According to r2SCAN, Mg3Au2Al7 (R-3m) has an absorption of a small sphere in water (400 to 700 nm) of 7.1 μm²/μm³ and an absorption of a small sphere in water (700 to 1350 nm) of 2.1 μm²/μm³. According to r2SCAN, Bi$_{2}$NiY (P4/nmm) has a mean interband ε2 from 800 to 2500 nm of 35. At the r2SCAN+rVV10 level, zinc blende InAs (F$\bar{4}$3m) shows a distance to the next valence band of 0.00 eV. At the r2SCAN level, Al$_{5}$Ni$_{4}$La$_{2}$ (Fmmm) shows a mean interband ε2 from 800 to 2500 nm of 32.